With r²SCAN, we obtain for a Zn atom (bonded to 4 O; 3.90 Å from the defect) (the lower in shift of 2 such) at an O vacancy (charge 0; the missing O was bonded to 1 Ga and 3 Zn; nearest metals Zn at 1.4 Å, Zn at 1.8 Å, Zn at 2.1 Å, Ga at 2.2 Å and Ga at 3.5 Å) in amorphous Ga-Zn oxide (Ga:Zn = 1:1) (remark: not checked against measurements; a learned potential made the glass; with the core hole its sign may differ) an initial-state Zn 1s binding-energy shift (relative to its element's mean in the defect-free film) of -0.10 eV and an initial-state Zn 1s binding-energy shift (relative to the same atom without the defect) of 0.01 eV. With r²SCAN, we obtain for a Zn atom (bonded to 4 O; 3.52 Å from the defect) at an O vacancy holding one H (charge +1; as H on metal; the missing O was bonded to 1 Ga and 3 Zn; nearest metals Zn at 1.8 Å, Zn at 1.8 Å, Zn at 2.2 Å, Ga at 2.7 Å and Zn at 3.3 Å) in amorphous mixed oxide of indium, gallium and zinc in the atomic proportions 1:1:2 (remark: not checked against measurements; a learned potential made the glass; without the cell's charged background, about 0.2 eV higher per unit of positive charge; with the core hole its sign may differ) an initial-state Zn 1s binding-energy shift (relative to its element's mean in the defect-free film) of -0.05 eV and an initial-state Zn 1s binding-energy shift (relative to the same atom without the defect) of -0.07 eV. With r²SCAN, we obtain for a Zn atom (bonded to 4 O; 3.09 Å from the defect) at interstitial H (charge -1; as H on metal; nearest metals Ga at 1.6 Å, Zn at 2.9 Å, Zn at 3.1 Å, Ga at 3.2 Å and Zn at 3.4 Å) in amorphous Ga-Zn oxide (Ga:Zn = 1:2) (remark: not checked against measurements; a learned potential made the glass; usually not the lowest form at this charge; without the cell's charged background, about 0.2 eV higher per unit of positive charge; with the core hole its sign may differ) an initial-state Zn 1s binding-energy shift (relative to its element's mean in the defect-free film) of -0.08 eV and an initial-state Zn 1s binding-energy shift (relative to the same atom without the defect) of 0.03 eV. With r²SCAN, we obtain for a Zn atom (bonded to 4 O; 3.37 Å from the defect) at interstitial H (charge -1; as H on metal; nearest metals Zn at 1.7 Å, In at 1.8 Å, Zn at 2.7 Å, Zn at 2.8 Å and Zn at 3.0 Å) in amorphous mixed oxide of indium, gallium and zinc in the atomic proportions 2:1:3 (remark: not checked against measurements; a learned potential made the glass; usually not the lowest form at this charge; includes a lasting rearrangement of the glass; without the cell's charged background, about 0.2 eV higher per unit of positive charge; with the core hole its sign may differ) an initial-state Zn 1s binding-energy shift (relative to its element's mean in the defect-free film) of 0.11 eV and an initial-state Zn 1s binding-energy shift (relative to the same atom without the defect) of -0.09 eV. With r²SCAN, we obtain for a Zn atom (neighbours O at 1.96, 2.03, 2.05 and 2.25 Å; H at 1.77 Å; nearest metal In at 2.95 Å; 1.77 Å from the defect) at an O vacancy holding one H (charge -1; as H on metal; the missing O was bonded to 2 In, 1 Ga and 1 Zn; nearest metals In at 1.8 Å, Zn at 1.9 Å, Ga at 2.3 Å, In at 2.6 Å and Zn at 3.0 Å) in amorphous InGaZnO4 (remark: not checked against measurements; a learned potential made the glass; it may ionize in a larger cell; metals trap two of the electrons, and in HSE06 such forms are almost never as stable as charge +1; without the cell's charged background, about 0.2 eV higher per unit of positive charge; with the core hole its sign may differ) an initial-state Zn 1s binding-energy shift (relative to its element's mean in the defect-free film) of -0.15 eV and an initial-state Zn 1s binding-energy shift (relative to the same atom without the defect) of -0.07 eV. With r²SCAN, we obtain for a Zn atom (bonded to 4 O; 3.26 Å from the defect) at interstitial H (charge +1; as a hydroxyl; nearest metals Zn at 2.5 Å, Zn at 2.5 Å, Ga at 2.7 Å, Zn at 2.9 Å and Zn at 3.3 Å) in amorphous Ga-Zn oxide (Ga:Zn = 1:5) (remark: not checked against measurements; a learned potential made the glass; without the cell's charged background, about 0.2 eV higher per unit of positive charge; with the core hole its sign may differ) an initial-state Zn 1s binding-energy shift (relative to its element's mean in the defect-free film) of -0.21 eV and an initial-state Zn 1s binding-energy shift (relative to the same atom without the defect) of 0.02 eV. Calculations on a Zn atom (bonded to 4 O; 3.59 Å from the defect) at interstitial H (charge +1; as a hydroxyl; nearest metals Zn at 2.4 Å, Zn at 2.5 Å, Zn at 2.5 Å, Zn at 2.6 Å and Zn at 2.6 Å) in amorphous In-Zn oxide (In:Zn = 1:5) with r²SCAN (remark: not checked against measurements; a learned potential made the glass; includes a lasting rearrangement of the glass; without the cell's charged background, about 0.2 eV higher per unit of positive charge; with the core hole its sign may differ) yield an initial-state Zn 1s binding-energy shift (relative to its element's mean in the defect-free film) of -0.17 eV and an initial-state Zn 1s binding-energy shift (relative to the same atom without the defect) of 0.04 eV. With r²SCAN, we obtain for a Zn atom (bonded to 5 O; to 4 O without the defect; 2.71 Å from the defect) at interstitial H (charge -1; as a hydroxyl; nearest metals Zn at 2.2 Å, Zn at 2.4 Å, Zn at 2.5 Å, Zn at 2.5 Å and Zn at 2.6 Å) in amorphous In-Zn oxide (In:Zn = 1:3) (remark: not checked against measurements; a learned potential made the glass; it may ionize in a larger cell; metals trap two of the electrons, and in HSE06 such forms are almost never as stable as charge +1; without the cell's charged background, about 0.2 eV higher per unit of positive charge; with the core hole its sign may differ) an initial-state Zn 1s binding-energy shift (relative to its element's mean in the defect-free film) of -0.12 eV and an initial-state Zn 1s binding-energy shift (relative to the same atom without the defect) of -0.36 eV.